First-principles data

compound & system & theory & remark & result \\
\hline
Si on the Mo site at the coincidence interface between tetragonal MoSi$_{2}$(110) and N-terminated TaN(0001) in the WC structure & TaN strained 2.8% and 2.5% to fit a 4:9 surface-cell match at 0.1°, antisite density one per 0.71 nm² & RPBE & the same calculation in r2SCAN missed its lab check; an idealized interface, with no sites tried inside the TaN; the fracture surfaces are metastable & Rice-Wang change in the work of separation per antisite atom (negative if embrittling) (antisite atom on the TaN fracture surface) -2.18 eV \\
breaking of the Si–O bond in the SiO$_{2}$ model compound Si(OSiH$_{3}$)F$_{2}$-OSiH$_{3}$ by the HO$_{2}$⁻ ion (its O–O bond remaining unbroken) under aqueous conditions & with 3 extra explicit water molecules and 1 M etchant, via an associative route & r2SCAN-D4/SMD//B3LYP-D4 & this method missed its lab check; the change with temperature is unreliable & log10 of the Eyring rate per bond in s⁻¹ (80 °C, 1 mol/L of etchant) 4.2 \\